First-principles data

crystal; space group; system; functional; remark; result
alpha-Al2O3; R-3c; interstitial Fe, net spin 0 μB at charge +2 and 1 μB at charge +1, in a metastable form at charge +1; DD-r²SCAN; "the spin is unsure; a lower electronic state was found; such values missed their lab check"; "emission bandwidth at 0 K for electron capture by a center of charge +2 0.91 eV; photoluminescence linewidth at 0 K for recombination of a valence-band hole with the defect in charge state +1 0.88 eV"
reaction Al(acac)I* → AlI* + acac* on Al/Cu-terminated η2-CuAl(001) (axes b < c < a); -; acac: acetylacetonate; RPBE//rev-vdW-DF2; -; intrinsic activation energy of the surface step, from the adsorbed reactant 1.15 eV
a-MgAl₂O₄; -; one Ne atom; r²SCAN on r²SCAN+rVV10 geometries; "not checked against measurements; a learned potential made the glass"; "median permeation activation energy EP (5 cells, maximum along the most favorable pathway through the glass, measured from the free gas) 2.53 eV; activation energy for diffusion, from the most stable site to the top of the easiest path through the glass (median of 5 cells) 2.13 eV"
a shorted capacitor of polar (Pca21) ZrO2 (001) between Mo(110) electrodes; -; 8 cation planes thick, bcc Mo strained to fit the film, abrupt single-domain model, polarization counted from cubic fluorite, with 1 O removed for each outermost cation at its top interface, polarized toward the top interface; PBEsol on r²SCAN+rVV10 geometries; "not checked against measurements; an energy is sensitive to the k-mesh; includes any change in the interface's reconstruction"; formation energy of the O-deficient interface from the stoichiometric one, referenced to O₂ at 0 K without correction 4.46 eV per O removed
(110)-oriented cubic HfC surface; Fm-3m, #225; bulk cleaved between layers separated by 1.64 Å, 16.4 Å slab with Hf and C in each outermost layer, after relaxation in the 1×1 cell, Hf lying 0.09 Å inward of the outermost atom; r²SCAN; -; "atomic displacement along the outward surface normal from the bulk-truncated position -0.14 Å; in-plane displacement from the bulk position 0.00 Å; q_Bader 1.84 e; minimum Hf-C distance 2.17 Å"
amorphous gallium-zinc oxide (1:5 Ga:Zn); -; "Zn atom (with a share of the trapped electrons; neighbours O at 1.96, 1.99 and 2.07 Å; nearest metal Zn at 2.43 Å; 3.03 Å from the defect) at interstitial H (charge -1; as a hydroxyl; nearest metals Zn at 2.2 Å, Zn at 2.4 Å, Zn at 2.4 Å, Zn at 2.4 Å and Zn at 2.8 Å)"; LAK on r²SCAN geometries; "such values missed their lab check; a learned potential made the glass; it may ionize in a larger cell; metals trap two of the electrons, and in HSE06 such forms are almost never as stable as charge +1; includes a lasting rearrangement of the glass"; "⁶⁷Zn quadrupolar coupling constant C_Q -10.1 MHz; quadrupole asymmetry parameter η 0.77"
*Al(CH₃)F₂ → *Al(CH₃)F + *F on Ni₂Al₃(10-11) (Al-terminated); -; -; RPBE//rev-vdW-DF2; this method puts whole depositions too far uphill; ΔE of reaction with adsorbates at infinite separation 0.35 eV
wurtzite AlN; -; Sc replacing Al adjacent to Y replacing Al, charge -1, spin 1/2, about C1 symmetry, nucleus: Al with 4 N at 1.86 to 1.93 Å, 3.04 Å from the atom with the most spin; r²SCAN on HSE06 geometries; the isotropic part lacks core polarization; "isotropic hyperfine parameter a for ²⁷Al 14.8 MHz; ²⁷Al dipolar hyperfine coupling b (A∥ = a_iso + 2b) 7.22 MHz"
hafnon (HfSiO₄); -; Na replacing Si; DD-RSH-CAM; -; "E(+/0) - E_VBM 2.78 eV; E_CBM - E(+/0) 6.11 eV; E(0/2−) - E_VBM 3.68 eV; E_CBM - E(0/2−) 5.22 eV; E(2−/3−) - E_VBM 3.68 eV; E_CBM - E(2−/3−) 5.21 eV"
Ir(acac)(CO)₂* → Ir(CO)₂* + acac* on Ir(111) with 11.2 Al per nm² preadsorbed; -; 1.61 nm² cell, acac: acetylacetonate; harmonic transition-state theory on rev-vdW-DF2; "this method missed its lab check on clean surfaces' barriers; the surface itself rearranges; a bond is so stretched that an adsorbate may be little more than its pieces; the layer rearranges into a higher form than its reference, and a lower one may exist; it may split as it lands; the search may have missed a lower arrangement of the layer; no saddle was found on the path; may be too fast, as any rise to the separated fragments isn't counted"; "log10 k_fwd (s⁻¹) at 200 °C 12.6; log10 k_fwd (s⁻¹) at 300 °C 12.8; log10 k_fwd (s⁻¹) at 400 °C 12.9"
gaseous RuH(CH2CHCH2)2Cl; -; -; ωB97X-D3(BJ); a species has a lower, rearranged form; permanent dipole moment 5.14 D
reaction NiCp2* → Ni(Cp)* + (Cp)* on Ni/Si-terminated NiSi(111) precovered with 3.9 I per nm²; -; 1.54 nm² of surface per periodic cell; harmonic transition-state theory on r²SCAN+rVV10//rev-vdW-DF2; "the same calculation in rev-vdW-DF2 missed its lab check on clean surfaces' barriers; the layer rearranges into a higher form than its reference, and a lower one may exist; any barrier to entering the layer is left out; DFT didn't follow the whole path; may be too fast, as any rise to the separated fragments isn't counted"; log10 of the reactive sticking coefficient at 300 °C, neglecting site blocking by the layer -7.2
cubic CdTe; -; In replacing Cd adjacent to H at an interstitial site, charge 0, C3v symmetry, local vibrational mode: the highest of 3, mainly a stretch of In-H; r²SCAN; -; "mode frequency (harmonic) 1604 cm-1; harmonic frequency calculated in the 64-atom host supercell with one k-point 1615 cm-1; wavenumber ν̃ in the harmonic approximation for ²H on the defect's H site 1139 cm-1"
orthorhombic Si₂CN₄; Aea2, #41; Bi replacing Si; HSE; this method missed its lab check on levels; "zero-phonon line (ZPL) for electron capture at q = 0 4.42 eV; dFC (electron capture, initial charge state 0) 0.69 eV; average phonon energy ⟨ħω⟩ for electron trapping at a defect of charge 0 95 meV; classical electron capture barrier ΔEb (initial charge 0) 5.05 eV; photoluminescence peak energy for radiative recombination of a conduction-band electron with the defect in charge state 0 3.73 eV; emission bandwidth at room temperature for electron capture by a center of charge 0 0.62 eV"
hexagonal Al₃Ir; P6₃/mmc, #194; Na₃As-type phase, under pure shear stress on (11-20) along [1-100]; r²SCAN; -; "relative change in shear-plane spacing at 1.4% shear strain 0.0 %; relative change in shear-plane spacing at 3.5% shear strain 0.0 %; relative change in shear-plane spacing at 7% shear strain 0.5 %; relative change in shear-plane spacing at 10.5% shear strain 1.5 %; relative change in shear-plane spacing at 14% shear strain 2.4 %; relative change in shear-plane spacing at 17.5% shear strain 3.2 %"
amorphous In-Ga-Zn oxide (In:Ga:Zn = 2:3:1); -; "O atom (of a hydroxyl; neighbours In at 2.18 Å (which has 6 O), In at 2.35 Å (6 O), In at 2.36 Å (6 O); H at 0.974 Å; 0.97 Å from the defect) at interstitial H (charge +1; as a hydroxyl; nearest metals In at 2.7 Å, In at 2.8 Å, In at 2.9 Å, In at 2.9 Å and In at 3.0 Å), 1 eV broadening, energy scale calibrated to ZnO's measured peak"; LAK with a full core hole on r²SCAN geometries; "not checked against measurements; a learned potential made the glass"; "O K-edge absorption intensity at the top of peak 1 of 4 (as a cross section) 1.33 Mb; maximum cross-section σ_max of O K-edge absorption peak 2 of 4 0.98 Mb; O K-edge XANES peak cross-section (peak 3 of 4) 0.45 Mb; O K-edge XAS intensity at the top of peak 4 of 4 (as a cross section) 0.44 Mb"
anatase TiO2; I41/amd; Pd on Ti's site, with the pure elements as reservoirs; HSE; "a hybrid suits this metal reservoir poorly; not checked against measurements"; "E_form at the VBM (q = +1) 9.02 eV; E_form at the VBM (q = -1) 12.24 eV; E_form at the VBM (q = -2) 15.31 eV; E_form at the VBM (q = -3) 18.77 eV"
wurtzite ZnO; -; Li replacing Zn adjacent to Li at an interstitial site, charge 0, atom: Li with 3 O at 1.81 to 1.96 Å, 1 Li at 2.07 Å and 4 Zn at 2.58 to 2.67 Å, part of the defect; HSE06 ΔSCF on r²SCAN geometries; such values missed their lab check, which had only other elements; Li 1s core-level shift with respect to Li_Zn in the -1 charge state 1.69 eV
SiCl₄* on Si-terminated C54-TiSi₂(111) precovered by I* at 5.9 nm⁻²; -; 1.36 nm² of surface per periodic cell; rev-vdW-DF2; "this method missed its lab check on clean surfaces; the layer has a lower arrangement that the search missed"; "adsorption energy ΔE_ads (exothermic negative) -0.40 eV; shift in adsorption energy vs. the clean surface (positive if weaker) -0.01 eV"
gas-phase ligand exchange between MoHF₅ and BH₃ to form MoH₂F₄ and BH₂F; -; -; ωB97X-D3(BJ); -; "Mo–F bond distance (reacting bond, first reactant) 1.83 Å; Mo–F Mayer bond order in the first reactant (reacting bond) 0.94; q(Mo) (Hirshfeld, reactant 1) 1.06 e; r(B-H) for the reacting bond of reactant 2 1.20 Å; Mayer bond order of the reacting B-H bond in the second reactant 0.98; Hirshfeld charge on B in the second reactant 0.18 e"
clean p(2×2)-reconstructed Si₀.₅Ge₀.₅(100) surface with asymmetric dimers; -; O atom (bonded to Mo) of intact adsorbed MoO2Cl2, surface concentration Γ = 0.82 nm⁻²; PBEsol ΔSCF on r²SCAN+rVV10 geometries; "its lab check passed, but had no case like this; one random arrangement of the alloy; at best metastable, as a reacted form is lower; less sure, as electrons probably drifted into a level that the hole pulls down"; O 1s core ionization energy (relative to the vacuum level of the surface with no adsorbate, calibrated using one experimental peak) 536.00 eV
bond scission of adsorbed Rh(CH₂CHCH₂)(CO)₂ that gives Rh(CH₂CHCH)(CO)₂* and H* on rhodium (111); -; -; harmonic transition-state theory on RPBE//rev-vdW-DF2; a ligand is bound by another atom than usual; log10 of the backward rate constant in site⁻¹ s⁻¹ at 300 °C and unit coverages 4.8
gas-phase ligand exchange between SiHCl₃ and Ga(CH₃)₃ to form SiHCl₂CH₃ and Ga(CH₃)₂Cl; -; -; transition-state theory with Eckart tunneling on PBE0-D3(BJ)//ωB97X-D3(BJ); not checked against measurements; "log10 of the bimolecular rate constant in cm³/(molecule·s) at 100 °C (high-pressure limit) -27.6; log10 of the bimolecular rate constant in cm³/(molecule·s) at 200 °C (high-pressure limit) -25.0; log10 of the bimolecular rate constant in cm³/(molecule·s) at 300 °C (high-pressure limit) -23.3; log10 of the bimolecular rate constant in cm³/(molecule·s) at 400 °C (high-pressure limit) -22.0"
β-Si3N4(0001) with 6.0 NH2 and 6.0 NH per nm²; -; "reaction N-SiH2Me* + NH3 → N-SiHMe(NH2)* + H2 (co-reactant's ligand exchange; following N-H* + SiH3Me → N-SiH2Me* + H2; the grafted Si is bonded to one NH of the surface), 1.50 nm² cell"; HSE06-D3(BJ)//r²SCAN+rVV10; r2SCAN+rVV10 missed its lab check on barriers; "E_act (adsorbed reactants → TS) 1.61 eV; barrier height measured from the separated reactants 1.30 eV; activation barrier for the reverse reaction, starting from the adsorbed products 1.76 eV; maximum rise in energy from any state to a later one on the full reaction and desorption profile 1.61 eV"